O (interstitial) at the commensurate heterointerface of tetragonal-structure MoSi₂(110) and Ru(0001), areal solute density 1/1.24 nm⁻², commensurate 7:19 surface cells, θ = 4.2°, ε(Ru) = 1.6%, 1.3% by RPBE (remark: not checked against measurements; an idealized interface, with no sites tried inside the Ru) → segregation energy from an interstitial site in bulk MoSi2 (negative if bound) (most stable site) -1.52 eV